We ran SCAN on LuIr3B in Pm-3m and found that its enthalpy of formation is -0.72 eV/atom. When MoRuGe in No. 216 is calculated with r2SCAN+rVV10, the enthalpy of formation is -0.14 eV/atom. When AgAl3As2Se2 in No. 115 is calculated with DFT (r2SCAN), the enthalpy of formation is -0.67 eV/atom. We ran r2SCAN+U on Ni3O4 in No. 12 and found that its enthalpy of formation is -1.01 eV/atom. We ran DFT (r2SCAN) on B3 MgSe and found that its enthalpy of formation is -1.47 eV/atom. As measured, MgSe (NaCl type (B1), Fm-3m) has a formation enthalpy of -1.41 eV/atom (298 K). When NaBiTeO6 in P312 is calculated with DFT (r2SCAN), the enthalpy of formation is -1.19 eV/atom. When Ni2SbTe2 in No. 194 is calculated with DFT (r2SCAN), the enthalpy of formation is -0.27 eV/atom. We ran DFT (r2SCAN) on h-HfRuP and found that its enthalpy of formation is -1.15 eV/atom. When MgGeSe2 in R-3m is calculated with DFT (r2SCAN), the enthalpy of formation is -0.75 eV/atom. When YTc3Si2 in No. 66 is calculated with r2SCAN+rVV10, the enthalpy of formation is -0.47 eV/atom. When YbCuZn2 in Cmcm is calculated with DFT (r2SCAN), the enthalpy of formation is -0.30 eV/atom. We ran r2SCAN+U on Pb5Ti5O14 in No. 1 and found that its enthalpy of formation is -2.43 eV/atom. When InSb3O6 in No. 4 is calculated with r2SCAN+rVV10, the enthalpy of formation is -1.48 eV/atom. When Li5Au3Ti4O12 in No. 12 is calculated with hybrid DFT (HSE06), the enthalpy of formation is -2.30 eV/atom. We ran r2SCAN+U on FeGaF6 in R-3 and found that its enthalpy of formation is -2.77 eV/atom. We ran DFT (r2SCAN) on beta-CuCl and found that its enthalpy of formation is -0.55 eV/atom. When CuCl (F-43m) is measured, the formation enthalpy is -137.2 kJ/mol. When Mg6Cd2SeS7 in P3m1 is calculated with DFT (r2SCAN), the enthalpy of formation is -1.41 eV/atom. When laitakarite (Bi4Se2S) is calculated with r2SCAN+rVV10, the enthalpy of formation is -0.31 eV/atom. When InTaS2 in No. 187 is calculated with DFT (r2SCAN), the enthalpy of formation is -1.01 eV/atom. When ZnGeSe3 in No. 21 is calculated with r2SCAN+rVV10, the enthalpy of formation is -0.49 eV/atom. We ran DFT (r2SCAN) on Fe7Ni8Ga in No. 139 and found that its enthalpy of formation is -0.13 eV/atom. When BaLaAlTiO6 in No. 216 is calculated with hybrid DFT (HSE06), the enthalpy of formation is -3.28 eV/atom. We ran r2SCAN+rVV10 on Sc2SnSbTe2 in P-4m2 and found that its enthalpy of formation is -0.96 eV/atom. We ran rev-vdW-DF2 on SbTe3 in No. 166 and found that its enthalpy of formation is -0.05 eV/atom.